First-principles data

At the ωB97M-V//PBE0-D3(BJ) level, the gas-phase reaction PMe2(vinyl) → PMe2 + vinyl (remark: not checked against measurements) shows a bond dissociation enthalpy at 298 K of 349.4 kJ/mol, a Gibbs energy of reaction at 298 K and 1 bar of 296 kJ/mol, a Gibbs energy of reaction at 500 K and 1 bar of 260 kJ/mol and a Gibbs energy of reaction at 700 K and 1 bar of 224 kJ/mol.